pristine W(110), surface W atom (bonded to 10 W, and to 2 C of the adsorbate; 0.1 Å above the adsorbate-free surface's top heavy atom) beside the adsorbed product of the step CoCp(CO)2 → Co(C5H5)(CO)* + CO*, 0.88 nm⁻² coverage / r2SCAN ΔSCF on r2SCAN+rVV10 geometries (remark: its lab check passed, but had no case like this; the product may have lower forms) / Fermi-referenced W 4f7/2 XPS binding energy calibrated to a single measured peak: 31.26 eV / W 4f7/2 relative binding energy (substrate line set to zero): -0.13 eV / initial-state term of ΔEB(W 4f7/2) relative to the substrate line: -0.04 eV / W 4f7/2 XPS shift due to final-state effects, measured from the substrate's own peak: -0.09 eV